Computed values

According to r²SCAN on r²SCAN+rVV10 geometries, an unsupported 8-cation-layer ZrO₂ (112) slab cleaved from the tetragonal P42/nmc phase (indexed on a 3.6 × 3.6 × 5.2 Å cell, with 3 HF taken up on each face per 37 Å² cell) (remark: not checked against measurements; it may have no barrier to the lower form; sensitive to the arrangement of H; only metastable) has an abs. face-to-face vacuum-level offset of 0.01 eV.

At the HSE06 on r²SCAN+rVV10 geometries level, an unsupported (1̄11) nanosheet comprising 3 cationic layers of m-HfO₂ (P21/c) (with 4 H2O taken up on each face per 44 Å² cell) (remark: not checked against measurements; some molecules are loosely bound and turn easily; sensitive to the arrangement of H) shows an abs. face-to-face vacuum-level offset of 0.04 eV and an IE shift vs. bare film (from bulk Ev, avg. of both faces) of -1.80 eV.

According to r²SCAN+rVV10, an unsupported 6-cation-layer Hf₀.₅Zr₀.₅O₂ (001) slab cleaved from the tetragonal P42/nmc phase (indexed on a 3.6 × 3.6 × 5.2 Å cell, Hf and Zr in alternate planes, with 4 H2O taken up on each face per 26 Å² cell) (remark: not checked against measurements; the film left that phase as it relaxed, and what it became depends on the search; some molecules are loosely bound and turn easily; sensitive to the arrangement of H) has an abs. face-to-face vacuum-level offset of 0.00 eV.